Relaxed structures from a DFT study of interstitial In near the interface of amorphous HfO2 on amorphous In3GaZn2O8

They can include metastable forms and reference structures, such as a clean host or a free molecule. Learned potentials proposed many of the starting structures, and made any amorphous part.

A periodic cell (Ga20Hf80In61O320Zn40, charge +3), relaxed in HSE06:
521
Lattice="11 11 0 -11 11 0 0 0 26.6804" pbc="T T T"
O 4.34 5.79 0.326
In 1.713 9.255 0.269
O 4.345 16.777 0.331
In 1.723 20.243 0.284
O -5.943 11.017 0.533
O 5.046 11.034 0.539
O -7.515 8.287 0.728
O 3.471 8.294 0.718
Ga 0.832 4.074 0.751
Ga 0.826 15.082 0.757
O -0.489 5.395 0.912
O -0.498 16.394 0.915
In -1.352 1.821 0.953
In -1.369 12.83 0.955
O 0.408 7.787 1.117
Zn -5.938 12.883 1.094
Zn 5.055 12.892 1.114
O 0.416 18.778 1.123
O -3.978 5.307 1.427
Zn -4.1 7.392 1.429
Zn 6.907 7.413 1.425
O -3.978 16.32 1.427
O -3.57 9.669 1.477
O 7.441 9.666 1.468
O -2.144 7.353 1.567
O -2.137 18.363 1.581
In -1.394 9.4 1.79
In -1.37 20.399 1.799
O 0.597 2.589 1.907
O 0.69 10.217 1.902
O 0.593 13.597 1.915
O 0.713 21.202 1.924
O 1.937 5.062 1.97
In -6.151 9.516 1.973
In 4.836 9.528 1.963
In -9.105 11.938 1.951
In 1.89 11.948 1.956
O 1.938 16.067 1.972
In 3.648 6.531 2.102
In 3.665 17.524 2.109
In -2.108 5.273 2.336
Zn -3.792 11.415 2.295
Zn 7.215 11.408 2.286
In -2.108 16.274 2.341
Ga 0.725 6.457 2.396
O -7.447 13.156 2.419
O 3.554 13.157 2.443
Zn -5.071 15.134 2.431
Ga 0.738 17.463 2.415
O -1.773 11.417 2.481
O 9.243 11.41 2.477
O -4.578 13.281 2.518
O 6.444 13.284 2.5
Zn 5.934 15.132 2.45
O 5.367 7.636 2.749
O -1.828 3.215 2.763
O -5.618 7.625 2.777
O -1.841 14.212 2.756
O 3.102 10.413 2.93
O -7.885 10.407 2.953
Zn 3.016 3.818 3.269
O 2.105 7.356 3.272
Zn 3.013 14.824 3.273
O 2.13 18.35 3.284
O 4.593 5.042 3.433
O 5.762 10.711 3.547
O 4.6 16.037 3.455
O -5.228 10.699 3.561
O -0.506 5.951 3.655
In 1.516 9.25 3.689
O -0.509 16.964 3.659
In 1.558 20.238 3.746
Zn -6.767 11.87 3.819
Zn 4.206 11.851 3.848
O -0.765 9.095 3.881
Zn 7.774 13.419 3.939
O -0.718 20.1 3.902
In -0.013 3.379 3.987
Zn -3.238 13.442 3.956
In -0.011 14.354 3.985
O -3.103 5.634 4.231
O -3.115 16.637 4.222
O 0.652 1.304 4.304
O 0.651 12.28 4.294
In -1.073 11.121 4.509
In 9.951 11.119 4.515
In 5.741 6.592 4.631
In -1.781 18.394 4.648
In -5.244 6.569 4.672
In -1.778 7.384 4.664
O 1.84 3.962 4.769
O 1.833 14.972 4.764
O -3.738 8.081 4.934
O 7.261 8.097 4.858
O -3.005 11.682 4.946
O 8.014 11.661 4.918
In -4.376 9.936 5.33
In 6.613 9.932 5.311
O -7.534 12.334 5.474
O 3.459 12.319 5.512
O -1.21 3.661 5.648
O 7.064 14.067 5.648
O -1.239 14.639 5.616
O 3.802 6.913 5.675
O 1.83 9.322 5.737
O -3.971 14.111 5.656
Ga -2.915 4.633 5.823
O -9.138 9.176 5.816
Ga -2.939 15.663 5.822
O 3.841 17.865 5.758
In 2.56 5.279 6.196
In 1.51 12.118 6.234
In -9.481 12.216 6.235
In 2.594 16.214 6.228
O -4.696 5.443 6.326
O 4.724 9.7 6.333
O -4.716 16.526 6.318
O -6.266 9.701 6.365
O -1.08 7.897 6.541
Ga 3.322 8.475 6.508
O -0.369 11.018 6.514
O 10.678 11.029 6.532
O -1.139 18.925 6.539
Ga -7.614 8.423 6.6
Zn 5.489 14.548 6.822
Zn -5.525 14.621 6.845
Ga -6.748 11.425 6.868
Ga 4.234 11.393 6.911
In 7.632 12.416 6.902
In -3.398 12.461 6.921
Zn 0.309 9.166 6.972
Zn 0.28 20.159 6.955
O -3.605 10.398 7.225
O 7.452 10.357 7.179
O -2.221 5.298 7.447
O 5.573 12.535 7.392
O -5.453 12.6 7.392
O -2.204 16.302 7.413
O 3.797 4.271 7.467
O 0.986 5.496 7.477
O 3.814 15.169 7.482
O 0.997 16.464 7.483
In -0.487 14.936 7.622
In -0.465 3.963 7.669
O 0.817 2.264 7.927
Ga -1.822 7.023 7.928
O -8.275 11.344 7.865
O 2.709 11.289 7.918
O 0.81 13.235 7.91
Ga -1.904 18.036 7.905
O -1.949 2.264 8.088
Zn -4.502 5.938 8.141
O -1.974 13.303 8.094
Zn -4.736 17.124 8.102
O 2.758 8.12 8.236
O -8.02 8.078 8.427
In -0.732 11.578 8.53
In 10.305 11.545 8.567
O -3.44 7.513 8.716
O 7.492 7.572 8.704
O 6.354 14.978 8.8
O -4.707 15.177 8.808
O 0.418 9.762 8.875
O 0.531 20.715 8.867
Zn 1.455 6.711 8.958
In -4.019 9.554 9.039
Zn 1.372 17.62 8.995
In 7.043 9.729 9.076
O -0.585 7.002 9.306
Zn 2.145 12.901 9.311
O -0.644 17.994 9.251
In -8.376 9.929 9.444
Zn -5.618 12.345 9.382
Zn 5.433 12.287 9.39
Zn -8.916 13.026 9.373
In 4.265 4.498 9.501
In 2.588 9.779 9.535
In 4.332 15.391 9.507
O -6.009 10.418 9.564
O 4.975 10.361 9.579
O -5.666 6.322 9.729
O 9.085 9.998 9.71
O -2.048 10.051 9.72
In -2.987 3.256 9.766
O -1.01 4.207 9.8
O 5.189 6.492 9.772
O 7.288 12.102 9.769
In -3.073 14.441 9.816
O -1.069 15.244 9.779
O -3.795 12.471 9.864
O 3.998 13.4 9.891
O -7.049 13.491 9.873
O 2.628 5.655 10.249
O 2.692 16.594 10.196
Ga -0.472 19.761 10.248
Ga -0.536 8.791 10.253
O -0.577 1.173 10.523
O -0.63 12.2 10.49
In -7.25 7.331 10.558
O 1.34 8.072 10.729
O 2.268 11.439 10.745
O -8.705 11.494 10.734
O 1.25 18.82 10.739
Ga -1.241 5.88 10.778
In 6.953 7.087 10.846
Ga -1.2 16.92 10.777
In -4.054 6.986 11.033
In 3.718 7.198 11.14
O -4.476 8.99 11.082
O 6.68 9.097 11.146
O 1.661 13.978 11.127
O 1.612 2.981 11.184
O -3.02 5.228 11.192
In -2.534 11.559 11.187
O -3.021 16.311 11.207
O -1.886 7.649 11.3
In 8.565 11.485 11.285
O -1.852 18.651 11.295
In -0.367 14.062 11.435
O -7.519 9.116 11.464
Ga -5.909 10.094 11.519
Ga 5.175 10.115 11.525
In -0.419 3.01 11.589
O 3.581 9.159 11.611
O -2.515 2.632 11.785
Zn 0.678 11.373 11.795
Zn -10.248 11.356 11.861
In -7.472 12.927 11.904
In 3.552 12.888 11.908
O -2.443 13.648 11.99
O 4.019 4.033 12.123
In 2.008 4.787 12.105
O -0.265 9.688 12.068
O 4.012 15.013 12.135
In 2.05 15.789 12.075
O -0.165 20.637 12.06
O -0.158 5.229 12.168
O -5.646 11.849 12.227
O -0.131 16.201 12.152
O 5.412 11.844 12.262
O 5.389 6.708 12.493
O -5.772 6.763 12.461
In 1.293 8.343 12.801
In 1.324 19.257 12.774
Zn -2.97 4.161 12.913
O -3.088 10.647 12.94
In -1.938 8.783 13.051
O 8.114 10.573 13.069
O -0.169 12.585 13.13
In -1.883 19.704 13.071
O -0.172 1.504 13.162
Ga 4.998 5.044 13.23
O 2.569 6.584 13.164
Ga 4.947 16.11 13.227
Zn -3.021 16.271 13.177
O 2.156 17.4 13.477
O -5.872 9.817 13.64
O -8.392 12.019 13.559
O 2.643 11.958 13.558
O 5.314 9.792 13.715
O 6.369 15.133 13.796
O -4.483 15.184 13.796
O -0.34 7.514 13.852
Zn -5.223 7.993 13.931
O -3.24 18.279 13.905
O -0.362 18.491 13.912
O 1.218 3.949 13.952
O -3.342 7.719 14.046
Zn 5.912 7.947 13.963
In -1.982 13.353 13.97
O 1.232 14.844 13.989
Hf -4.704 11.374 14.117
Hf 6.378 11.417 14.22
Zn 3.448 10.306 14.301
Zn -7.684 10.368 14.316
O -1.816 4.587 14.413
Hf -0.052 5.595 14.359
O -1.687 15.449 14.403
Hf 0.17 16.598 14.402
O 2.29 8.736 14.633
Hf 1.245 12.938 14.648
O 2.243 19.746 14.637
Hf 1.193 2.06 14.678
Zn 9.823 11.72 14.72
O 4.349 5.281 14.97
O 4.311 16.335 14.978
O 5.211 12.932 15.099
O -5.739 12.963 15.082
O -2.839 11.763 15.174
Hf 3.148 6.963 15.308
O 0.711 10.861 15.38
O -10.47 10.967 15.401
O 8.09 11.532 15.367
Hf 3.109 17.981 15.393
Zn -2.756 6.721 15.541
O -0.535 2.452 15.676
O 4.932 7.936 15.663
O -6.125 7.994 15.678
Zn -1.023 11.294 15.739
O -0.646 13.329 15.666
Zn -2.627 17.823 15.674
O 1.478 5.929 15.802
Hf 5.797 14.927 15.763
Hf -5.155 14.953 15.772
O 1.533 16.835 15.989
O -4.971 10.793 16.148
O -1.013 5.973 16.233
O 5.924 10.804 16.207
O 2.42 13.313 16.248
O -8.505 13.398 16.22
O -0.952 16.956 16.235
O -7.822 10.724 16.279
O 3.244 10.662 16.278
Hf -1.749 3.872 16.433
O -4.086 5.486 16.387
O 7.462 13.848 16.397
O -3.46 13.883 16.366
O -3.987 16.481 16.415
Hf -1.689 14.98 16.586
Hf -9.606 9.766 16.692
Hf 1.561 9.649 16.766
Hf -6.676 12.278 16.817
Hf 4.36 12.238 16.853
O -3.352 7.983 17.033
O 7.654 8.046 16.995
O 2.53 7.821 17.243
Hf -5.189 8.958 17.183
Hf 5.783 8.975 17.191
Hf -3.307 12.008 17.296
Hf 7.774 11.953 17.31
O -6.296 14.441 17.331
O 4.6 14.422 17.318
O 2.485 18.859 17.284
O -0.183 8.312 17.395
O -0.199 19.331 17.389
O -1.561 10.723 17.518
O 0.132 4.151 17.585
Hf 0.619 6.405 17.631
O 0.126 15.059 17.625
O 9.459 10.731 17.665
Hf 0.703 17.503 17.751
Hf 1.999 3.341 17.905
Hf 2.046 14.328 17.912
O -1.758 2.124 18.233
O -2.36 4.698 18.2
Hf -3.919 6.041 18.347
Hf -1.965 8.809 18.336
O -5.067 12.321 18.285
O 5.938 12.304 18.325
O -1.796 13.07 18.278
O -2.36 15.69 18.287
O -5.664 7.425 18.436
Hf -3.954 17.071 18.386
Hf -1.965 19.865 18.357
O 5.358 7.422 18.453
O -6.475 9.918 18.515
O 4.493 9.907 18.546
O 7.21 10.044 18.536
O -3.744 10.084 18.532
O -9.702 10.716 18.461
O 1.307 10.679 18.471
O 2.178 5.199 18.696
O -7.631 12.928 18.662
O 3.369 12.906 18.691
O 2.185 16.18 18.754
O 0.896 2.169 19.114
O 0.905 13.135 19.126
Hf -0.515 0.609 19.227
Hf -0.514 11.584 19.248
O 5.968 15.829 19.301
Hf -0.956 3.714 19.436
Hf -7.35 8.169 19.417
O -5.006 15.832 19.359
O -0.305 5.914 19.499
O -2.631 7.23 19.482
Hf 3.676 8.164 19.481
Hf -5.769 14.024 19.468
Hf 5.238 14.021 19.463
Hf -0.916 14.68 19.509
O -0.301 16.87 19.527
O -2.639 18.216 19.479
O 1.502 18.716 19.718
O 1.555 7.759 19.772
O -0.975 9.574 19.939
Hf -5.096 10.707 20.044
Hf 5.901 10.719 20.05
O -0.974 20.529 19.991
Hf -8.497 11.704 20.085
Hf 2.51 11.704 20.112
O -4.176 13.447 20.499
O 6.823 13.469 20.516
Hf 1.54 5.805 20.637
O -1.166 1.975 20.696
O -2.302 4.534 20.711
O 3.658 6.536 20.659
O -8.286 9.73 20.722
O -6.483 12.052 20.709
O 4.521 12.056 20.736
O -1.149 12.941 20.718
Hf 1.545 16.788 20.676
O 3.63 17.593 20.681
O 2.731 9.748 20.775
O -2.264 15.503 20.771
O -5.93 9.047 20.904
O 5.072 9.038 20.929
O 0.481 4.026 21.028
O -10.356 11.214 20.99
O 0.644 11.204 20.998
O 0.505 14.993 21.06
Hf -1.692 6.362 21.153
Hf 0.722 9.098 21.203
O -6.686 14.702 21.17
O 4.298 14.711 21.159
Hf -1.696 17.36 21.161
Hf 0.71 20.1 21.193
O -3.688 10.65 21.405
O 7.322 10.655 21.396
O -8.697 12.95 21.708
O 2.308 12.937 21.737
O 0.115 7.012 21.867
O 0.117 17.998 21.876
Hf -3.498 3.504 22.008
Hf -3.533 14.493 22.006
Hf 0.319 2.171 22.086
O -2.951 7.623 22.098
Hf 0.332 13.141 22.119
O -2.959 18.626 22.091
Hf 4.398 5.506 22.273
Hf 4.404 16.509 22.255
O -4.581 5.22 22.394
O -4.582 16.223 22.402
O 2.257 5.66 22.534
Hf -7.095 9.147 22.612
Hf 3.9 9.172 22.64
O 2.266 16.651 22.562
Hf -2.795 9.536 22.683
Hf 8.223 9.537 22.671
Hf -6.851 13.155 22.669
Hf 4.168 13.17 22.675
O 1.96 8.588 22.83
O -0.777 9.424 22.78
O 1.967 19.577 22.812
O -0.76 20.414 22.788
O -2.13 5.367 23.065
O -6.795 11.044 23.117
O 4.22 11.065 23.138
O -2.123 16.398 23.09
O -2.087 2.626 23.275
O -6.193 7.387 23.275
O 4.787 7.396 23.281
O -4.811 13.363 23.258
O 6.207 13.373 23.259
O -2.112 13.636 23.275
O 4.029 4.05 23.65
O 4.049 15.063 23.648
O 0.6 0.696 23.715
O 0.612 11.683 23.73
O 0.437 3.267 23.817
Hf -3.724 6.591 23.809
Hf 1.355 6.882 23.835
O 0.429 14.254 23.832
Hf -3.719 17.599 23.816
Hf 1.358 17.889 23.85
O 8.634 10.919 24.248
O -3.711 8.647 24.276
O 7.304 8.653 24.267
O -2.377 10.925 24.252
Hf -1.275 4.226 24.557
O -7.789 12.824 24.565
O 3.219 12.848 24.577
Hf -1.279 15.223 24.558
Hf -0.485 10.257 24.694
Hf -3.464 12.709 24.68
Hf 7.55 12.705 24.675
Hf -0.47 21.258 24.692
O -7.243 9.207 24.844
O -0.057 5.923 24.907
O 3.75 9.228 24.857
O -4.861 11.2 24.942
O 6.15 11.202 24.949
O -0.059 16.923 24.913
O -5.232 5.817 25.005
O 5.759 5.82 24.997
O 2.816 6.322 25.043
O 2.817 17.323 25.058
O 0.592 8.518 25.241
O 0.61 19.519 25.244
Hf 1.177 1.911 25.26
Hf -6.869 11.12 25.274
Hf 4.14 11.143 25.286
Hf 1.176 12.906 25.282
O -2.963 3.516 25.474
O -2.567 6.241 25.475
O -2.963 14.517 25.482
O -2.579 17.251 25.497
Hf 3.851 4.351 25.619
Hf -6.497 7.401 25.602
Hf 4.496 7.411 25.599
Hf 3.846 15.342 25.617
Hf -3.703 9.903 26.088
Hf 7.316 9.901 26.08
O -0.135 0.574 26.193
O -0.405 3.126 26.202
O -1.699 9.157 26.216
O -0.152 11.573 26.195
O -0.408 14.125 26.211
O -1.682 20.157 26.218
O 2.165 3.521 26.279
Zn -4.244 4.681 26.307
O 2.158 14.522 26.288
Zn -4.234 15.704 26.304
Hf -0.968 7.12 26.364
O -5.729 14.2 26.406
O 5.264 14.193 26.407
Hf -0.965 18.117 26.372
O -8.61 11.293 26.518
O 2.378 11.311 26.516
O -4.948 8.309 26.565
O 6.053 8.317 26.55
O -3.05 11.971 26.631
O 7.969 11.968 26.626
